Ru₂LuSi₂ (100) (space group I4/mmm), 4.2 Å film by DFT-PBE -> electron work function 4.43 eV
ZrGeTe (100) (space group P4/nmm), 7.8 Å film by DFT-PBEsol (remark: doubtful) -> electron work function 4.32 eV
ordered In₀.₅Ga₀.₅O (space group P3m1), two-dimensional crystal, 2 layers by DFT (LDA) (remark: doubtful) -> electron work function 4.74 eV
CuNi₂ (112̄0) (space group P3̄m1), 5.0 Å film by DFT-PBE -> electron work function 4.40 eV